1. clean C54-TiSi2(001) slab, surface Ti atom (bonded to 6 Si, and to 2 F of the adsorbate; level with the adsorbate-free surface's top heavy atom) beside intact adsorbed MoF6, at a coverage of 0.64/nm²: PBEsol ΔSCF on r²SCAN+rVV10 geometries (remark: its lab check passed, but had no case like this; the thin slab distorts; the surface is metastable, as it has a lower form; partly dissociated, with a bond stretched by over 18%; its calibration, in a metal, may not carry over; at best metastable, as a reacted form is lower; a bond of the surface opens) Ti 2p3/2 XPS peak position on a Fermi-referenced binding-energy scale calibrated with one measured line 454.32 eV
2. bare (100) face of TiN, surface Ti atom (bonded to 5 N, and to O of the adsorbate; 0.1 Å below the adsorbate-free surface's top heavy atom; one of 2 alike) beside intact adsorbed acetylacetone (enol), at a coverage of 0.86/nm²: PBEsol ΔSCF on r²SCAN+rVV10 geometries (remark: its lab check passed, but had no case like this; its calibration, in a metal, may not carry over) Ti 2p3/2 XPS peak position on a Fermi-referenced binding-energy scale calibrated with one measured line 455.00 eV